[rev-vdW-DF2] Si(111), with one H on each top Si atom, band of the torsion of CH3 bonded to C (mixed with the Hf-N stretch of N bonded to two C and Hf; torsion of CH3 bonded to N; one mode per cell) at the reacting site after the step Si-H* + Hf(NEtMe)4 → Si-Hf(NEtMe)3* + HNEtMe, 1.2 nm² cell (remark: not checked against measurements; the product may have lower forms): absolute IR intensity A per cell (E-field perpendicular to the surface) = 0.0 km/mol
[rev-vdW-DF2] alpha-cristobalite SiO2 (101) surface carrying 4.9 × 10¹⁴ single silanols/cm², band of the symmetric C-H stretch of CH3 bonded to C (one mode per cell) at the reacting site after the step O-H* + Ru(EtCp)(dmpd) → O-Ru(EtCp)* + Hdmpd (dmpd = 2,4-dimethylpentadienyl), in-plane cell area of 1.6 nm² (remark: not checked against measurements; the product may have lower forms): absolute IR intensity A per cell (E-field perpendicular to the surface) = 1.1 km/mol